Simulation summary

Q: What does r²SCAN+rVV10 give for the reaction N-H* + Mo(MeCp)(CO)2(NO) → N-Mo(CO)2(NO)* + MeCpH (Mo(MeCp)(CO)2(NO) = dicarbonyl(methylcyclopentadienyl)(nitrosyl)molybdenum) at a full inhibitor layer of acetic acid (bound by AcOH + NH2* → C2H3O2* + NH3; 4.3 per nm²), less one molecule per cell, on a-Si3N4 slab terminated by NH2 (4.3 nm⁻²) and NH (4.3 nm⁻²) (1.16 nm² supercell) (remark: one patch of a glass that a learned potential made; the slab has a lower form)?
A: The Bader partial charge on the reacting N atom in the transition-state structure is -1.71 e, the Bader partial charge on the reacting H atom in the transition-state structure is 0.32 e, the Bader partial charge on the reacting Mo atom in the transition-state structure is 1.71 e and the Bader partial charge on the reacting C atom in the transition-state structure is -0.16 e.